{"compound": "NiB", "space_group": "Cmcm", "system": "neutral B vacancy, 24-atom cell", "method": "DFT (PBEsol)", "largest shift of a host atom [Å]": 0.089}